Calculated properties

sapphire (alumina), Ni(Al), charge state -1, 2 unpaired electrons, free-carrier scattering neglected, directionally averaged | r2SCAN + T-matrix and Boltzmann transport (remark: this method missed its lab check on dopants that give free carriers; the defect's scattering is probably a little low; leaves out scattering by the defect's spin or reorientation) | lattice thermal conductivity at 300 K (1e17 defects/cm³): 39.5 W/(m K) | lattice thermal conductivity at 300 K (1e18 defects/cm³): 39.4 W/(m K) | lattice thermal conductivity at 300 K (1e19 defects/cm³): 38.7 W/(m K) | lattice thermal conductivity at 300 K (1e20 defects/cm³): 33.8 W/(m K) | lattice thermal conductivity at 300 K (1e21 defects/cm³): 21.3 W/(m K)
wurtzite BeO (P63mc), P on O's site, neutral, 1 unpaired electron, averaged over directions | r2SCAN + T-matrix and Boltzmann transport (remark: this method missed its lab check; leaves out scattering by the defect's spin or reorientation; the change in the bonds probably reaches beyond the atoms calculated) | lattice thermal conductivity at 300 K (1e17 defects/cm³): 353 W/(m K) | lattice thermal conductivity at 300 K (1e18 defects/cm³): 345 W/(m K) | lattice thermal conductivity at 300 K (1e19 defects/cm³): 286 W/(m K) | lattice thermal conductivity at 300 K (1e20 defects/cm³): 128 W/(m K) | lattice thermal conductivity at 300 K (1e21 defects/cm³): 31.9 W/(m K)
wurtzite AlN (P63mc), Ti on Al's site, neutral, 1 unpaired electron, 1e20 defects/cm³, averaged over directions | r2SCAN + T-matrix and Boltzmann transport (remark: this method missed its lab check; leaves out scattering by the defect's spin or reorientation) | lattice thermal conductivity at 300 K (with only the defect's mass change): 259 W/(m K) | lattice thermal conductivity at 300 K (with only the defect's force-constant change): 191 W/(m K)
3C-SiC (F-43m), B on C's site, charge -1, no free-carrier scattering, 1e20 defects/cm³ | HSE06 (partly with r2SCAN force constants) + T-matrix and Boltzmann transport (remark: the same calculation in r2SCAN missed its lab check on dopants that give free carriers; the defect's scattering is probably a little low; the change in the bonds probably reaches beyond the atoms calculated) | lattice thermal conductivity at 300 K (with only the defect's force-constant change): 477 W/(m K)
zinc-blende aluminum antimonide, Mg(Al), net charge -1 per defect, number density 1 x 10^20/cm^3, scattering by free charge carriers excluded | PBEsol (partly with r2SCAN force constants) + T-matrix and Boltzmann transport (remark: the same calculation in r2SCAN missed its lab check on dopants that give free carriers; the defect's scattering is probably a little low) | lattice thermal conductivity at 300 K (free paths limited by boundaries to 20 nm): 3.94 W/(m K) | lattice thermal conductivity at 300 K (free paths limited by boundaries to 100 nm): 8.19 W/(m K) | lattice thermal conductivity at 300 K (free paths limited by boundaries to 1000 nm): 16.0 W/(m K)
C (Fd-3m), interstitial Fe, charge -1, 1 unpaired electron, no free-carrier scattering | HSE06 (partly with r2SCAN force constants) + T-matrix and Boltzmann transport (remark: the same calculation in r2SCAN missed its lab check on dopants that give free carriers; leaves out scattering by the defect's spin or reorientation; rough, as its spin state depends on the k-points) | lattice thermal conductivity at 300 K (1e17 defects/cm³): 2580 W/(m K) | lattice thermal conductivity at 300 K (1e18 defects/cm³): 2270 W/(m K) | lattice thermal conductivity at 300 K (1e19 defects/cm³): 1190 W/(m K) | lattice thermal conductivity at 300 K (1e20 defects/cm³): 304 W/(m K)
monoclinic hafnium oxide (P21/c), As(O), O site with CN = 3, As off-center, q = -1, excl. free-carrier scattering, direction-averaged | r2SCAN + T-matrix and Boltzmann transport (remark: this method missed its lab check on dopants that give free carriers; the defect's scattering is probably a little low; the host's anharmonic force constants fit less well than usual) | lattice thermal conductivity at 300 K (1e17 defects/cm³): 13.0 W/(m K) | lattice thermal conductivity at 300 K (1e18 defects/cm³): 13.0 W/(m K) | lattice thermal conductivity at 300 K (1e19 defects/cm³): 12.4 W/(m K) | lattice thermal conductivity at 300 K (1e20 defects/cm³): 9.39 W/(m K) | lattice thermal conductivity at 300 K (1e21 defects/cm³): 4.57 W/(m K)
beta-silicon nitride, P(N), site N 6h, charge 0, relaxed off-site P, N_def = 1e20 cm^-3 | PBEsol (partly with r2SCAN force constants) + T-matrix and Boltzmann transport (remark: the same calculation in r2SCAN missed its lab check; may not be converged in the phonon mesh; this method makes the pure crystal's conductivity far too high) | lattice thermal conductivity at 300 K (perpendicular to c): 65.9 W/(m K) | lattice thermal conductivity at 300 K (along c): 121 W/(m K)
α-gallium oxide, Mg(Ga), net charge -1 per defect, number density 1 x 10^20/cm^3, scattering by free charge carriers excluded | HSE06 (partly with r2SCAN force constants) + T-matrix and Boltzmann transport (remark: the same calculation in r2SCAN missed its lab check on dopants that give free carriers; the defect's scattering is probably a little low) | lattice thermal conductivity at 300 K (perpendicular to c): 13.8 W/(m K) | lattice thermal conductivity at 300 K (along c): 15.2 W/(m K)
diamond cubic silicon (Fd-3m), Fe(i), defect conc. 1E20/cm3, q = +1, 3 unpaired e⁻, excl. free-carrier scattering | HSE06 (partly with r2SCAN force constants) + T-matrix and Boltzmann transport (remark: the same calculation in r2SCAN missed its lab check on dopants that give free carriers; leaves out scattering by the defect's spin or reorientation; rough, as its electronic state depends on the k-points) | lattice thermal conductivity at 300 K (free paths limited by boundaries to 20 nm): 13.4 W/(m K) | lattice thermal conductivity at 300 K (free paths limited by boundaries to 100 nm): 25.3 W/(m K) | lattice thermal conductivity at 300 K (free paths limited by boundaries to 1000 nm): 39.6 W/(m K)
zinc-blende boron nitride, C(B), uncharged, spin moment 1 μ_B per defect, 1e20 defects per cm³ | PBEsol (partly with r2SCAN force constants) + T-matrix and Boltzmann transport (remark: the same calculation in r2SCAN missed its lab check; leaves out scattering by the defect's spin or reorientation) | lattice thermal conductivity at 300 K (free paths limited by boundaries to 20 nm): 63.2 W/(m K) | lattice thermal conductivity at 300 K (free paths limited by boundaries to 100 nm): 177 W/(m K) | lattice thermal conductivity at 300 K (free paths limited by boundaries to 1000 nm): 392 W/(m K)
cubic indium phosphide (F-43m), B(In), defect conc. 1E20/cm³, charge 0 | PBEsol (partly with r2SCAN force constants) + T-matrix and Boltzmann transport (remark: the same calculation in r2SCAN missed its lab check) | lattice thermal conductivity at 300 K (with only the defect's mass change): 28.7 W/(m K) | lattice thermal conductivity at 300 K (with only the defect's force-constant change): 26.2 W/(m K)
zinc-blende gallium phosphide, Sb(Ga), net charge +2 per defect, number density 1 x 10^20/cm^3, scattering by free charge carriers excluded | PBEsol (partly with r2SCAN force constants) + T-matrix and Boltzmann transport (remark: the same calculation in r2SCAN missed its lab check on dopants that give free carriers) | lattice thermal conductivity at 300 K (with only the defect's mass change): 53.5 W/(m K)
zinc-blende boron arsenide, F(As), q = -1, S = 1/2, F relaxed off-site, no electron-phonon scattering | PBEsol (partly with r2SCAN force constants) + T-matrix and Boltzmann transport (remark: the same calculation in r2SCAN missed its lab check on dopants that give free carriers; leaves out scattering by the defect's spin or reorientation; rough, as it's largely extrapolated to long waves) | lattice thermal conductivity at 300 K (1e21 defects/cm³): 30.3 W/(m K)
zinc-blende aluminum phosphide (F-43m), Sb(Al), neutral charge state | HSE06 (partly with r2SCAN force constants) + T-matrix and Boltzmann transport (remark: the same calculation in r2SCAN missed its lab check; from a small supercell, whose images affect the defect strongly; rough, as an atom is too loosely held to be harmonic; the force constants are rough) | lattice thermal conductivity at 300 K (1e17 defects/cm³): 104 W/(m K) | lattice thermal conductivity at 300 K (1e18 defects/cm³): 97.0 W/(m K) | lattice thermal conductivity at 300 K (1e19 defects/cm³): 70.7 W/(m K) | lattice thermal conductivity at 300 K (1e20 defects/cm³): 27.8 W/(m K) | lattice thermal conductivity at 300 K (1e21 defects/cm³): 6.61 W/(m K)
B3 aluminum arsenide, Zn(i), net charge +2 per defect, number density 1 x 10^20/cm^3, scattering by free charge carriers excluded | HSE06 (partly with r2SCAN force constants) + T-matrix and Boltzmann transport (remark: the same calculation in r2SCAN missed its lab check on dopants that give free carriers; the defect's scattering is probably a little low) | lattice thermal conductivity at 300 K (free paths limited by boundaries to 20 nm): 6.56 W/(m K) | lattice thermal conductivity at 300 K (free paths limited by boundaries to 100 nm): 13.3 W/(m K) | lattice thermal conductivity at 300 K (free paths limited by boundaries to 1000 nm): 24.7 W/(m K)